DFT results

Crystal; Space group; Case; Theory; Remark; Formation energy [eV]; measured
copper; -; V(Cu)^{0}, 27-atom simulation cell, with respect to the elemental phases; r²SCAN; -; 1.04; Cu (Fm-3m): vacancy formation energy 1.28 eV (best value from quenching and positron annihilation)
GaAl2; C2/c; V(Al)^{0} (site 2 of 2), supercell of 36 atoms, under gallium-rich conditions; PET-OMAD-S (machine-learned potential); -; 0.39; -
Ga4Al2P3Sb3; P-4m2; V(P)^{0} (next to 2 Al and 2 Ga), 24-atom simulation cell, with respect to the elemental phases; PBE; -; 2.71; -
InGa2P3; I-4m2; P(Ga)^{0}, 30-atom simulation cell, with respect to the elemental phases; LDA; doubtful: it includes the strain energy of another functional's geometry; 2.60; -